- Tl4Si2Te5Se in P-1: derived from AMSET without the carriers' screening of phonons (r²SCAN's bands fitted to HSE06's, with spin-orbit coupling), and from the phonons' Boltzmann equation (r²SCAN+rVV10) dimensionless figure of merit at 600 K, optimised over electron concentration, with the phonon thermal conductivity scaled from 300 K 1.59